Simulation summary

Bi$_{2}$WTe$_{5}$ (P3) was studied in r2SCAN+rVV10, where its volume equals 32 Å³/atom. Ba$_{2}$CaGe$_{2}$ (Pnma) was studied in DFT-r2SCAN, where its volume equals 33 Å³/atom. Within DFT-r2SCAN, Y$_{2}$Ge$_{3}$N$_{4}$ (I4/mmm) is found to have a volume of 14 Å³/atom. Within DFT-r2SCAN, Ba$_{3}$ScRhBi$_{4}$ (C2/m) is found to have a volume of 36 Å³/atom. Sc$_{4}$As$_{3}$ (R$\bar{3}$m) was studied in r2SCAN+rVV10, where its volume equals 22 Å³/atom. TiAg5Hg (P21/m) was studied in DFT-r2SCAN, where its volume equals 18 Å³/atom. Fe$_{4}$Ni$_{3}$PtSi$_{16}$ (P$\bar{4}$m2) was studied in DFT-r2SCAN, where its volume equals 13 Å³/atom. Mg$_{2}$Al$_{4}$ZrSiN$_{8}$ (Pm) was studied in DFT-r2SCAN, where its volume equals 11 Å³/atom. BaTmFe2O5 (Pmma) was studied in r2SCAN+U, where its volume equals 13 Å³/atom. Pd$_{3}$H$_{2}$ (Immm) was studied in DFT-r2SCAN, where its volume equals 10 Å³/atom. Within DFT-r2SCAN, Ru$_{2}$Cu$_{4}$Si (Ama2) is found to have a volume of 12 Å³/atom. Within DFT-r2SCAN, HfNbFe$_{4}$ (F$\bar{4}$3m) is found to have a volume of 14 Å³/atom. CuMoTe$_{2}$S$_{6}$ (P1) was studied in r2SCAN+rVV10, where its volume equals 24 Å³/atom. MnNiAs (P$\bar{6}$2m) was studied in DFT-r2SCAN, where its volume equals 14 Å³/atom. Within r2SCAN+rVV10, ZrMoO5 (P-1) is found to have a volume of 12 Å³/atom. Sr$_{2}$SnWO$_{6}$ (P2$_{1}$) was studied in DFT-r2SCAN, where its volume equals 15 Å³/atom.